Calculated properties

Task: estimate the r²SCAN+rVV10 result for a surface N atom (bonded to H and 2 Si, and to Zr of the adsorbate; 0.8 Å below the adsorbate-free surface's top heavy atom) beside intact adsorbed ZrCl4 on amorphous Si₃N₄ surface bearing 4.3 F nm⁻² and 4.3 NH nm⁻² (coverage 0.86 × 10¹⁴ cm⁻²) (remark: one small patch, and a learned potential made the glass; the surface is metastable, as it has a lower form).
Answer: bond distance R(N–H) 1.02 Å, shortest N-Si bond distance 1.79 Å, longest N-Si bond distance 1.80 Å and N–Zr(ads) bond length 2.42 Å

Task: estimate the r²SCAN+rVV10 result for an N atom (bonded to H and 2 C) of intact adsorbed imidazole on hydroxylated m-ZrO₂(1̄11) at a bridging OH coverage of 4.5 nm⁻² (coverage 0.75 × 10¹⁴ cm⁻²).
Answer: bond distance R(N–H) 1.01 Å, shortest N-C bond distance 1.35 Å, longest N-C bond distance 1.38 Å and height z (z = 0 at the top heavy atom of the adsorbate-free surface) 2.8 Å

Task: estimate the r²SCAN+rVV10 result for an N atom (bonded to H, and to 2 Si and 2 Ti of the surface) of intact adsorbed NH on clean (001) face of TiSi₂ in the C54 structure (coverage 0.64 × 10¹⁴ cm⁻²) (remark: the thin slab distorts; the surface is metastable, as it has a lower form).
Answer: bond distance R(N–H) 1.02 Å, min. N-Si bond length (to surface) 1.83 Å, longest N–Si bond length to the surface 1.84 Å, min. N-Ti bond length (to surface) 2.44 Å, longest N–Ti bond length to the surface 2.53 Å and height z (z = 0 at the top heavy atom of the adsorbate-free surface) 0.8 Å

Task: estimate the r²SCAN+rVV10 result for an N atom (in NH2; bonded to 2 H, and to Ga of the surface; accepting an H bond from O) of the adsorbed product of the step OH* + NH3 → NH2* + H2O on (010)-oriented β-Ga₂O₃ with a hydroxylated surface (terminal OH: 5.8 × 10¹⁴ cm⁻², bridging OH: 5.8 × 10¹⁴ cm⁻²) (coverage 0.73 × 10¹⁴ cm⁻²) (remark: the product may have lower forms).
Answer: bond distance R(N–H) 1.01 Å, N–Ga bond length to the surface 1.91 Å, H···A hydrogen-bond length (accepted from O) 1.64 Å and height z (z = 0 at the top heavy atom of the adsorbate-free surface) -0.4 Å

Task: estimate the r²SCAN+rVV10 result for an N atom (in a molecule with no bond to the surface; bonded to H and 2 C) of intact adsorbed imidazole on α-cristobalite SiO2(101) with 2.4 OSiMe3 and 2.4 OH per nm² (coverage 0.61 per nm²) (remark: one of several forms of this termination).
Answer: bond distance R(N–H) 1.01 Å, shortest N-C bond distance 1.35 Å, longest N-C bond distance 1.37 Å and height z (z = 0 at the top heavy atom of the adsorbate-free surface) -0.7 Å

Q: What does r²SCAN+rVV10 give for an N atom (bonded to H and 2 C, and to Ru of the surface; donating an H bond to O) of intact adsorbed HNEt2 on Ru(0001) slab with an ordered (2×2) overlayer of O adatoms in threefold hcp positions (¼ monolayer) (coverage 0.99 × 10¹⁴ cm⁻²)?
A: The bond distance R(N–H) is 1.02 Å, the bond distance R(N–C) is 1.49 Å, the N–Ru bond length to the surface is 2.31 Å, the H···O hydrogen-bond length (as donor) is 2.04 Å and the height z (z = 0 at the top heavy atom of the adsorbate-free surface) is 1.2 Å.